Formula  Symmetry  Case  Method  Remark  Result
WGeSi  -  thin film exposing the (110) face, about 14 Å thick  r2SCAN meta-GGA  -  DOS at the Fermi level 0.537 states/eV per atom
hafnium monocarbide  -  thin film exposing the (110) face, about 10 Å thick, with B for the outermost C  DFT-LDA  doubtful  DOS at the Fermi level 0.385 states/eV per atom
WC-type MoN  P-6m2  (11-20) surface, 7.1 Å film  DFT (PBEsol)  -  DOS at the Fermi level 0.701 states/eV per atom
B2 CoFe  -  (110) facet, 8.0 Å film  DFT (PBE)  -  DOS at the Fermi level 0.674 states/eV per atom; spin polarization around the Fermi energy -55.12 %; max. atomic spin moment m<sub>s</sub> 2.913 Bohr magnetons
YAl2Si2  P-3m1  (11-20) surface, 8.4 Å film  WC  doubtful  DOS at the Fermi level 0.596 states/eV per atom
RuNiGe<sub>2</sub>  #4  (100) facet, 4.8 Å film  r²SCAN+rVV10  -  DOS at the Fermi level 0.405 states/eV per atom
fcc cobalt  -  (110) facet, 13.7 Å film  DFT (PBEsol)  -  DOS at the Fermi level 1.216 states/eV per atom; spin polarization around the Fermi energy -70.24 %; max. atomic spin moment m<sub>s</sub> 1.892 Bohr magnetons
1T-TiSSe  P3m1  -  r²SCAN+SOC  -  DOS at the Fermi level 0.129 states/eV per atom
barium monosilicide  #63  (001) facet, 4.1 Å film  DFT (PBEsol)  -  DOS at the Fermi level 1.043 states/eV per atom
TaMoSe<sub>4</sub>  #8  2D sheet, 1 layer  PBE+D3(BJ)  -  DOS at the Fermi level 0.551 states/eV per atom
PtNiGeSi  #26  (010) facet, 11.9 Å film  DFT (PBEsol)  -  DOS at the Fermi level 0.499 states/eV per atom
Ge<sub>3</sub>C  #160  (11-20) facet, 7.3 Å film  DFT (PBEsol)  -  DOS at the Fermi level 0.145 states/eV per atom
NiCr<sub>2</sub>Te<sub>4</sub>  #12  (001) facet, 17.9 Å film  WC  -  DOS at the Fermi level 0.768 states/eV per atom; spin polarization around the Fermi energy 14.69 %; max. atomic spin moment m<sub>s</sub> 3.670 Bohr magnetons
Ni3Sn-type Mg<sub>3</sub>Cd  -  (0001) facet, 7.6 Å film  DFT (PBE)  doubtful  DOS at the Fermi level 0.353 states/eV per atom
tetragonal BaNi2As2  I4/mmm  (100) surface, 8.2 Å film  DFT (PBE)  doubtful  DOS at the Fermi level 0.962 states/eV per atom
NiZnGa2  P-3m1  -  DFT (PBE)  -  DOS at the Fermi level 0.500 states/eV per atom; Fermi-surface average of v<sub>F</sub> 8.029 10⁵ m/s